## strontium bismuth sulfide Sr3Bi2S6 (R-3m, rhombohedral)
MACE-MPA-0+D3(BJ) (machine-learned potential) results
elastic constant C44: 24.87 GPa
Poisson's ratio (Voigt–Reuss–Hill average): 0.240

## intermetallic IrCu5 (P4/mmm, tetragonal)
PET-OMAD-S (machine-learned potential) results
elastic constant C44: 104.0 GPa
Poisson's ratio (Voigt–Reuss–Hill average): 0.332
speed of sound (longitudinal, polycrystalline): 4.782 km/s
transverse wave speed cT in a polycrystalline solid: 2.398 km/s
θD from the mean sound velocity: 350.9 K

## cadmium mercury sulfide Cd2Hg5S7 (R3m, rhombohedral)
Stillinger-Weber (force field) results
elastic constant C44: 25.62 GPa
Poisson's ratio (Voigt–Reuss–Hill average): 0.312
speed of sound (longitudinal, polycrystalline): 3.898 km/s
transverse wave speed cT in a polycrystalline solid: 2.039 km/s
θD from the mean sound velocity: 232.1 K

## titanium lead carbide Ti4PbC3 (P63/mmc, hexagonal)
PET-OMAD-S (machine-learned potential) results
elastic constant C44: 92.00 GPa
Poisson's ratio (Voigt–Reuss–Hill average): 0.232
speed of sound (longitudinal, polycrystalline): 6.441 km/s
transverse wave speed cT in a polycrystalline solid: 3.804 km/s
θD from the mean sound velocity: 540.0 K

## intermetallic MnFe4Co4Ni (P4mm, tetragonal)
PET-OMat-S (machine-learned potential) results
elastic constant C44: 96.26 GPa
Poisson's ratio (Voigt–Reuss–Hill average): 0.315
speed of sound (longitudinal, polycrystalline): 4.931 km/s
transverse wave speed cT in a polycrystalline solid: 2.566 km/s
θD from the mean sound velocity: 382.7 K

## Cd4BeSTe4 (R3m, rhombohedral)
PET-OMAD-S (machine-learned potential) results
elastic constant C44: 14.51 GPa
Poisson's ratio (Voigt–Reuss–Hill average): 0.341
speed of sound (longitudinal, polycrystalline): 3.475 km/s
transverse wave speed cT in a polycrystalline solid: 1.707 km/s
θD from the mean sound velocity: 184.2 K

## zirconium tin selenide Zr2SnSe6 (P-31m, trigonal)
optB88-vdW results
elastic constant C44: 10.13 GPa
Poisson's ratio (Voigt–Reuss–Hill average): 0.286

## KBaTeF (P4/nmm)
PET-MAD-S 1.6+D3(BJ) (machine-learned potential) results
elastic constant C44: 18.00 GPa
Poisson's ratio (Voigt–Reuss–Hill average): 0.289
speed of sound (longitudinal, polycrystalline): 3.361 km/s
transverse wave speed cT in a polycrystalline solid: 1.832 km/s
θD from the mean sound velocity: 195.3 K